{"formula": "Cd₂AsCl", "sg": "R3m", "case": "arsenic-site sulfur, ε_biaxial = +2.4%, strain plane (0001) in the ordered-cell basis, S doping level 25%", "xc": "DFT (PBEsol)", "a [angstrom]": 4.509, "lattice parameter c [angstrom]": 19.89, "average distance from the dopant site to its 4 nearest neighbors [angstrom]": 2.612, "per-atom volume change ΔV/V_0 [%]": -0.449}
{"formula": "BiInO3", "sg": "R32", "case": "neutral H interstitial, 30-atom cell", "xc": "DFT (PBEsol)", "largest host-atom relaxation distance [angstrom]": 0.795}